DFT results

| crystal | system | method | remark | highest filled level relative to the polar Pca21 phase's (aligned at the anions) [eV] | lowest empty level relative to the polar Pca21 phase's (aligned at the anions) [eV] |
|---|---|---|---|---|---|
| non-polar orthorhombic (Pbcn) Hf0.5Zr0.5O2 with S on 1.56% of the anion sites | fully relaxed, single Hf$_{16}$Zr$_{16}$O$_{63}$S SQS | HSE06 on r²SCAN+rVV10 geometries | not checked against measurements | -0.37 | 0.13 |
| non-polar orthorhombic HfO$_{2}$ (space group Pbcn) co-doped with 3.12 cat.% Sc and 3.12 cat.% P | fully relaxed, single Hf$_{30}$ScPO$_{64}$ SQS | HSE06 on r²SCAN+rVV10 geometries | not checked against measurements | -0.35 | -0.02 |
| Sr/Nb co-doped tetragonal ZrO$_{2}$ (P42/nmc) with 6.25% Sr and 12.5% Nb on the cation sites | fully relaxed, single Zr$_{26}$Nb$_{4}$Sr$_{2}$O$_{64}$ SQS | HSE06 on r²SCAN+rVV10 geometries | not checked against measurements; the tetragonal cell is distorted, and is tetragonal only on average | 0.00 | 0.19 |
| Mg-W co-doped m-HfO$_{2}$ (P21/c), 3.12 cat% Mg and 3.12 cat% W | fully relaxed, single Hf$_{30}$MgWO$_{64}$ SQS | HSE06 on r²SCAN+rVV10 geometries | not checked against measurements | 0.01 | -0.11 |